DFT results

When monoclinic ordered TaPtS0.5Se3.5 [Pm, monoclinic] (ε_biax = +0.75% in the (001) plane) is calculated with PBE+D3(BJ), the distance from Pt to its farthest first-shell neighbor is 3.052 Å and the strain along the (001) plane normal is -0.784 %.

We ran PET-OMAD-S (machine-learned potential) on CrSO6 [P4mm] (remark: without LO-TO splitting) and found that its highest-frequency Γ mode without LO–TO splitting is 1230 1/cm.

When VNbO4 [Cmmm] (-1% uniaxial strain along [100]) is calculated with DFT (PBEsol), the average volume per atom is 10.7 Å³ per atom.

When tetragonal Sr2HfTaO6 [I4/m, tetragonal] is calculated with AM05, the average volume per atom is 13.3 Å³ per atom.

We ran DFT (PBEsol) on orthorhombic NbRhCoAg [Pmmm, orthorhombic] (ε_biax = +3% in the (001) plane) and found that its calculated bandgap energy is 0.00 eV.

When orthorhombic TiNbSiGe [Pmmm, orthorhombic] is calculated with PET-OMAD-S (machine-learned potential), the average volume per atom is 15.5 Å³ per atom.

When D022 VAl3 [I4/mmm] is calculated with DFT-LDA, the mean Fermi velocity ⟨v_F⟩ is 2.113 10⁵ m/s.

We ran DFT (PBEsol) on tetragonal TlCu4Se3 [P4/mmm, tetragonal] and found that its average volume per atom is 18.6 Å³ per atom.